{"formula": "Cu6InBi", "sg": "Pmm2", "xc": "PET-OMat-S (machine-learned potential)", "lowest optical phonon frequency at Γ (imaginary shown as negative) [cm^-1]": 66.60}